## HgAsP (space group P41212)
HSE results
calculated smallest direct gap: 1.44 eV
density: 6.71 g cm⁻³
decomposition energy ΔE_d (compound minus competing phases): 28 meV atom⁻¹

## K2MnV2O7 (space group P42/mnm)
HSE results
calculated smallest direct gap: 3.57 eV

## Pb8NiSi6O21 (space group R-3c)
HSE results
calculated smallest direct gap: 4.42 eV

## SrMnTh2N5 (space group I4/mcm)
HSE results
calculated smallest direct gap: 0.29 eV

## ZnBe2S3 (space group Cmc21)
HSE results
calculated smallest direct gap: 4.95 eV
density: 3.11 g cm⁻³
decomposition energy ΔE_d (compound minus competing phases): 17 meV atom⁻¹

## ErOCl (space group R-3m)
HSE results
remark: 4f levels left out
calculated smallest direct gap: 6.44 eV

## Dy2ZnTiO6 (space group Pm)
HSE results
remark: 4f levels left out
calculated smallest direct gap: 5.03 eV
calculated energy gap including spin-orbit interaction: 4.94 eV

## Mg2Hg2Te3I2 (space group I-4m2)
rev-vdW-DF2 results
calculated smallest direct gap: 0.66 eV

## KNbB2O6 (space group Pmn21)
PBE0 results
calculated smallest direct gap: 6.04 eV
density: 3.01 g cm⁻³

## Be4WO7 (space group F-43m)
HSE results
calculated smallest direct gap: 4.15 eV
calculated energy gap including spin-orbit interaction: 4.01 eV

## La2ZrS5 (space group Pnma)
HSE results
calculated smallest direct gap: 1.86 eV

## GdLu3O6 (space group Ibca)
HSE results
calculated smallest direct gap: 5.15 eV
calculated energy gap including spin-orbit interaction: 5.03 eV